First-principles data

formula & space group & system & theory & strain normal to the (0001) plane [%] \\
\hline
TaMoSe4 & P-3m1 & +0.75% biaxial strain in the (0001) plane & PBE+D3(BJ) & -0.252 \\
LiRuN & P6$_3$mc, #186 & ε$_{biax}$ = +0.8% in the (0001) plane & DFT (PBEsol) & -0.716 \\
Ge$_2$Ga$_2$Te$_5$ & P-3m1, #164 & ε$_{biax}$ = +1.6% in the (0001) plane & rev-vdW-DF2 & -1.966 \\
GeSi3O8 & P3 & -1.5% biaxial strain in the (0001) plane & DFT (r2SCAN) & 0.387 \\
Zn$_3$GeO$_4$ & R3m, #160 & ε$_{biax}$ = -1% in the (0001) plane & rev-vdW-DF2 & 0.827 \\
Ga$_4$TeSe$_2$S & P3m1, #156 & ε$_{biax}$ = -1.5% in the (0001) plane & PBE+D3(BJ) & 1.017 \\
BaZrSi$_3$O$_9$ & P-6c2, #188 & ε$_{biax}$ = -3% in the (0001) plane & DFT (PBE) & 2.575 \\
CuPt-ordered InGaSb2 & R3m & -0.8% biaxial strain in the (0001) plane & DFT (PBE) & 0.412 \\
Ge$_5$Si$_2$C & P3m1, #156 & ε$_{biax}$ = +0.5% in the (0001) plane & DFT (LDA) & -0.189 \\
KGdSeTe & R3m & +2.25% biaxial strain in the (0001) plane & DFT (PBE) & -1.652 \\
YNb3C3 & P-6m2 & -3% biaxial strain in the (0001) plane & DFT (PBE) & 2.411 \\
GaBPAs & P3m1 & -2.4% biaxial strain in the (0001) plane & DFT (r2SCAN) & 0.710 \\
TiSi6C7 & R3m & -1.5% biaxial strain in the (0001) plane & DFT (PBEsol) & 0.452 \\
HfZrVRe3 & P63mc & -1.5% biaxial strain in the (0001) plane & DFT (PBE) & 1.497 \\
2H-AgGaO$_2$ & P6$_3$/mmc, #194 & ε$_{biax}$ = -2.4% in the (0001) plane & DFT (PBE) & 0.858 \\
ZnSiN$_2$ & P3m1, #156 & ε$_{biax}$ = +0.75% in the (0001) plane & DFT (PBE) & -0.314 \\
LiIO$_3$ & P6$_3$, #173 & ε$_{biax}$ = -2% in the (0001) plane & DFT (PBE) & 0.432 \\
wurtzite CdTe & P63mc & -1% biaxial strain in the (0001) plane & DFT (PBE) & 0.737 \\
1T-PtS$_2$ & P-3m1, #164 & ε$_{biax}$ = -3.6% in the (0001) plane & rev-vdW-DF2 & 9.103 \\
Ge$_3$Si$_3$N$_8$ & R-3m, #166 & ε$_{biax}$ = +0.5% in the (0001) plane & DFT (PBE) & -0.130 \\
In$_3$GaSe$_3$S & P3m1, #156 & ε$_{biax}$ = +2.4% in the (0001) plane & PBE+D3(BJ) & -2.051 \\
beta-InSe & P6$_3$/mmc, #194 & ε$_{biax}$ = +0.5% in the (0001) plane & PBE+D3(BJ) & -0.340 \\
Na$_2$TaNbO$_6$ & R3, #146 & ε$_{biax}$ = -3% in the (0001) plane & DFT (PBE) & 2.307 \\
MnGeO$_3$ ilmenite & - & ε$_{biax}$ = +2.4% in the (0001) plane & DFT (PBEsol) & -2.140 \\